Computed values

At the PBE0-D3(BJ)//ωB97X-D3(BJ) level, the gas-phase dissociative electron attachment e⁻ + Pt(MeCp)Me2(NH2) → Pt(MeCp)Me2 + NH2⁻ (remark: not checked against measurements) shows a reaction threshold energy from thermochemistry at 0 K of 1.53 eV.

According to B2GP-PLYP-D3(BJ)//ωB97X-D3(BJ), the gas-phase dissociative ionization e⁻ + AlMe2(iPr-amd) → AlMe(iPr-amd)⁺ + CH3 + 2 e⁻ (iPr-amd: N,N'-diisopropylacetamidinato) (remark: not checked against measurements) has a reaction threshold energy from thermochemistry at 0 K of 8.34 eV.

At the B2GP-PLYP-D3(BJ)//ωB97X-D3(BJ) level, the gas-phase ion-pair formation e⁻ + CoCp(C2Me2)(CO) → Co(C2Me2)(CO)⁺ + Cp⁻ + e⁻ (C2Me2: 2-butyne) (remark: not checked against measurements) shows a reaction threshold energy from thermochemistry at 0 K of 8.33 eV.

According to CCSD(T)//ωB97X-D3(BJ), the gas-phase ion-pair formation e⁻ + MgCl(NEtMe) → MgCl⁻ + NEtMe⁺ (rearranged) + e⁻ (remark: not checked against measurements) has a reaction threshold energy from thermochemistry at 0 K of 6.67 eV.

At the B2GP-PLYP-D3(BJ)//ωB97X-D3(BJ) level, the gas-phase ion-pair formation e⁻ + NbF5(NCMe) → NbF4(NCMe)⁺ + F⁻ + e⁻ (NCMe: acetonitrile) (remark: not checked against measurements) shows a reaction threshold energy from thermochemistry at 0 K of 8.78 eV.

According to r2SCAN-D4//ωB97X-D3(BJ), the gas-phase dissociative ionization e⁻ + Co(CO)2(NO)(NMe3) → Co(CO)2(NO) + NMe3⁺ + 2 e⁻ (remark: not checked against measurements) has a reaction threshold energy from thermochemistry at 0 K of 8.75 eV.

According to B2GP-PLYP-D3(BJ)//ωB97X-D3(BJ), the gas-phase ion-pair formation e⁻ + As(OH)(OiPr)2 → As(OH)(OiPr)⁻ + OiPr⁺ (rearranged) + e⁻ (remark: not checked against measurements) has a reaction threshold energy from thermochemistry at 0 K of 8.25 eV.

At the CCSD(T)//ωB97X-D3(BJ) level, the gas-phase dissociative ionization e⁻ + SiF3(NEt2) → SiF3⁺ + NEt2 + 2 e⁻ (remark: not checked against measurements) shows a reaction threshold energy from thermochemistry at 0 K of 13.66 eV.

At the CCSD(T)//ωB97X-D3(BJ) level, the gas-phase dissociative ionization e⁻ + IrCp(PH3) → IrCp⁺ + PH3 + 2 e⁻ (remark: not checked against measurements) shows a reaction threshold energy from thermochemistry at 0 K of 8.84 eV.

According to ωB97M-V//ωB97X-D3(BJ), the gas-phase dissociative electron attachment e⁻ + YCl3(thf) → YCl2(thf) + Cl⁻ (thf: tetrahydrofuran) (remark: not checked against measurements) has a reaction threshold energy from thermochemistry at 0 K of 2.14 eV.

According to PBE0-D3(BJ)//ωB97X-D3(BJ), the gas-phase dissociative ionization e⁻ + Te(OH)(OtBu) → Te(OH) + OtBu⁺ (rearranged) + 2 e⁻ (remark: not checked against measurements) has a reaction threshold energy from thermochemistry at 0 K of 8.25 eV.

According to CCSD(T)//ωB97X-D3(BJ), the gas-phase EI fragmentation pathway Cr(CO)4 + e⁻ → [Cr(CO)3]⁺ + CO + 2e⁻ (remark: a large triples correction) has a reaction threshold energy from thermochemistry at 0 K of 7.88 eV.

At the ωB97M-V//ωB97X-D3(BJ) level, the gas-phase dissociative electron attachment e⁻ + MnEt(CO)5 → Mn(CO)5⁻ + C2H5 (remark: not checked against measurements; far from the other functionals; the double hybrid and the other functionals disagree) shows a reaction threshold energy from thermochemistry at 0 K of -0.41 eV.

According to CCSD(T)//ωB97X-D3(BJ), the gas-phase dissociative ionization e⁻ + PGMEA → CH3CHOC(O)CH3⁺ + CH2OMe + 2 e⁻ (parent molecule: 1-methoxy-2-propyl acetate) has a reaction threshold energy from thermochemistry at 0 K of 10.28 eV.

At the ωB97M-V//ωB97X-D3(BJ) level, the gas-phase ion-pair formation e⁻ + SbCl2(NiPr2) → SbCl(NiPr2)⁺ + Cl⁻ + e⁻ (remark: not checked against measurements) shows a reaction threshold energy from thermochemistry at 0 K of 6.59 eV.

According to r2SCAN-D4//ωB97X-D3(BJ), the gas-phase dissociative ionization e⁻ + BMe2(dmp) → BMe(dmp) + CH3⁺ + 2 e⁻ (dmp: 3-dimethylaminopropyl) (remark: not checked against measurements) has a reaction threshold energy from thermochemistry at 0 K of 13.80 eV.